Simulation summary

CrIBr$_2$, two-dimensional structure; vdW-DF2 (remark: doubtful: it includes the strain energy of another functional's geometry); mixing enthalpy ΔH$_{mix}$ with respect to CrI$_3$ and CrBr$_3$ in the same 2D structure 3.863 meV per atom